With r²SCAN, we obtain for a (130)-oriented surface of MnNi<sub>2</sub> (#71) an electron work function of 4.41 eV. With r²SCAN, we obtain for a (010)-oriented surface of Ti<sub>5</sub>Te<sub>8</sub> (#12) an electron work function of 4.60 eV. Calculations on a (110)-oriented surface of L21 Fe<sub>2</sub>TiGa with r²SCAN yield an electron work function of 4.35 eV. With r²SCAN, we obtain for the (10-12) surface of Mn5Ge3 (P63/mcm) an electron work function of 4.33 eV. Calculations on a (001)-oriented surface of Y<sub>2</sub>Si (#139) with r²SCAN yield an electron work function of 2.59 eV. With r²SCAN, we obtain for a (331)-oriented surface of Fe<sub>2</sub>VSi (#225) an electron work function of 4.08 eV. Calculations on the (113) surface of ZrCuSi2 (P4/nmm) with r²SCAN yield an electron work function of 4.06 eV. Calculations on a (112)-oriented surface of ZrCuGeAs (#129) with r²SCAN yield an electron work function of 4.40 eV. With PBEsol, we obtain for the (105) surface of PrPd2As2 (I4/mmm) an electron work function of 3.58 eV. Calculations on a (121)-oriented surface of SrMg<sub>5</sub>Sn<sub>2</sub> (#71) with r²SCAN yield an electron work function of 3.73 eV. Calculations on a (110)-oriented surface of Mn<sub>3</sub>FeCo<sub>4</sub> (#123) with r²SCAN yield an electron work function of 4.52 eV. With r²SCAN+rVV10, we obtain for the (11-20) surface of Zr3Ti2CuBi3 (P63/mcm) an electron work function of 3.96 eV. Calculations on a (102)-oriented surface of bismuth copper oxytelluride (#129) with r²SCAN+rVV10 yield an electron work function of 4.06 eV. With r²SCAN, we obtain for the (001) surface of MnNi7As2 (I4/mmm) an electron work function of 4.34 eV. With r²SCAN, we obtain for a (210)-oriented surface of L12 yttrium trialuminide (#221) an electron work function of 3.39 eV. Calculations on a (110)-oriented surface of BaMg<sub>5</sub>Tl<sub>2</sub> (#71) with r²SCAN yield an electron work function of 2.89 eV.